the study of adsorption in HSE06+D4 (starting from r2SCAN's structures) gives orthorhombic LaScO3(1 0 0) surface a HSE06-D4 adsorption energy of OH of 0.96 eV.

the study of adsorption in HSE06+D4 (starting from r2SCAN's structures) predicts that the (001) surface of NaLaMgWO6 in C2/m has a HSE06-D4 adsorption energy of OH of 1.67 eV.

the study of adsorption in HSE06+D4 (starting from r2SCAN's structures) predicts that wolframite-type ScTaO4(1 1 -1) surface (slab: large) has a HSE06-D4 adsorption energy of OH of 1.72 eV.

the study of adsorption in HSE06+D4 (starting from r2SCAN's structures) gives monoclinic ZnTiNb2O8(0 1 0) surface in C2/c (slab: large) a HSE06-D4 adsorption energy of OH of 1.88 eV.

the study of adsorption in HSE06+D4 (starting from r2SCAN's structures) gives monoclinic Ca2Ni3O8(1 0 0) surface in C2/m (slab: large) a HSE06-D4 adsorption energy of OH of 1.26 eV.

the study of adsorption in HSE06+D4 (starting from r2SCAN's structures) predicts that triclinic Ba3Ga4O9(1 0 0) surface in P-1 has a HSE06-D4 adsorption energy of OH of 1.16 eV.

the study of adsorption in HSE06+D4 (starting from r2SCAN's structures) gives orthorhombic La2Ni2Bi(0 1 0) surface in Cmmm a HSE06-D4 adsorption energy of OH of -1.40 eV, an energy change on chlorine adsorption using the HSE06 hybrid functional with Grimme's D4 dispersion of -2.35 eV and a chlorine adsorption energy minus OH adsorption energy from HSE06 with the D4 dispersion correction of -0.95 eV.

the study of adsorption in HSE06+D4 (starting from r2SCAN's structures) gives monoclinic Y2Ge2O7(1 1 0) surface in C2/m a HSE06-D4 adsorption energy of OH of 1.88 eV.

the study of adsorption in HSE06+D4 (starting from r2SCAN's structures) predicts that the (010) surface of Tb2Ni2Cd in Cmmm has a HSE06-D4 adsorption energy of OH of -1.91 eV, an energy change on chlorine adsorption using the HSE06 hybrid functional with Grimme's D4 dispersion of -2.76 eV and a chlorine adsorption energy minus OH adsorption energy from HSE06 with the D4 dispersion correction of -0.85 eV.

the study of adsorption in HSE06+D4 (starting from r2SCAN's structures) gives orthorhombic NaFeSnO4(0 1 0) surface in Pmc2_1 a HSE06-D4 adsorption energy of OH of 1.38 eV.

the study of adsorption in HSE06+D4 (starting from r2SCAN's structures) gives pre-perovskite PbTiO3(1 1 0) surface in I4/m a HSE06-D4 adsorption energy of OH of 1.876 eV.

the study of adsorption in HSE06+D4 (starting from r2SCAN's structures) predicts that delafossite AgInO2(01-12) surface in R-3m (remark: at this coverage) has a HSE06-D4 adsorption energy of OH of 1.841 eV.